Calculations on CaSi2 (space group R-3m) (Si-rich by 0.2 at.%) with r²SCAN + transition-state theory with r²SCAN vibrations (remark: this method missed its lab check on diffusion in compounds; a lower path may exist) yield a Arrhenius activation energy at 300 °C of the net-transport (not tracer) diffusivity of Ca (along c) of 4.71 eV, a log10 of the net-transport (not tracer) diffusivity of Ca in cm²/s at 100 °C (along c) of -62.3, a log10 of the net-transport (not tracer) diffusivity of Ca in cm²/s at 300 °C (along c) of -40.0, a log10 of the net-transport (not tracer) diffusivity of Ca in cm²/s at 400 °C (along c) of -33.9, a prefactor of the net-transport (not tracer) diffusivity of Ca (along c) of 30 cm²/s and an activation volume of the net-transport (not tracer) diffusivity of Ca (along c) of 2.26 atomic volumes. With RPBE + transition-state theory with r²SCAN vibrations, we obtain for Al4Ca (space group I4/mmm) (at stoichiometry) (remark: the same calculation in r2SCAN missed its lab check on diffusion in compounds; a lower path may exist) a Arrhenius activation energy at 300 °C of the net-transport (not tracer) diffusivity of Ca (along c) of 4.14 eV, a log10 of the net-transport (not tracer) diffusivity of Ca in cm²/s at 100 °C (along c) of -52.1, a log10 of the net-transport (not tracer) diffusivity of Ca in cm²/s at 300 °C (along c) of -32.8 and a log10 of the net-transport (not tracer) diffusivity of Ca in cm²/s at 400 °C (along c) of -27.4. Calculations on CaSi (space group Cmcm) (0.2 at.% excess Si) with PBEsol + transition-state theory with r²SCAN vibrations (remark: the same calculation in r2SCAN missed its lab check on diffusion in compounds; a lower path may exist) yield a Arrhenius activation energy at 300 °C of the net-transport (not tracer) diffusivity of Ca (along b) of 1.34 eV, a log10 of the net-transport (not tracer) diffusivity of Ca in cm²/s at 100 °C (along b) of -22.9, a log10 of the net-transport (not tracer) diffusivity of Ca in cm²/s at 300 °C (along b) of -16.6 and a log10 of the net-transport (not tracer) diffusivity of Ca in cm²/s at 400 °C (along b) of -14.9.